Calculated properties

Crystal & Symmetry & Method & Elastic constant (C44) [GPa] & Elastic constant (C55) [GPa] & Elastic constant (C66) [GPa] & Elastic constant (C14) [GPa] & Elastic constant (C15) [GPa] & Elastic constant (C16) [GPa] \\
\hline
Rb5Co2O4 & P-1 & r2SCAN & 10.6 & 10.1 & 11.8 & 1.9 & -4.6 & 1.0 \\